{"formula": "CoCuAl5", "sg": "R3m", "xc": "PET-OMat-S (machine-learned potential)", "remark": "without LO-TO splitting", "ω_max(Γ) [cm^-1]": 365}